First-principles data

OH-terminated amorphous SiO2 (4.1 OH nm⁻²), C atom (in a molecule with no bond to the surface; bonded to 2 C; one of 2 alike) of intact adsorbed 3-hexyne, adsorbate coverage of 0.69 per nm² by HSE06 ΔSCF on r2SCAN+rVV10 geometries (remark: not checked against measurements; one small patch, and a learned potential made the glass; the surface is metastable, as it has a lower form) -> core-level C 1s binding-energy shift (relative to C bonded to 2 C in gaseous hexyne) 0.58 eV